DFT results

compound  case  theory  remark  solute segregation energy, referenced to a substitutional site in bulk Mo (negative values favour segregation) [eV]
silicon at the Σ5 (210)[001] symmetric tilt grain boundary in bcc molybdenum  one solute per 0.89 nm² of GB, occupying the most loosely packed Mo site  r²SCAN  this method missed its lab check  0.26